First-principles data

metathesis reaction HfI4 + Ga(CH3)3 → Hf(CH3)I3 + Ga(CH3)2I in the gas phase
functional: r2SCAN-D4//ωB97X-D3(BJ)
remark: not checked against measurements
ΔrH(298 K): 12.0 kJ/mol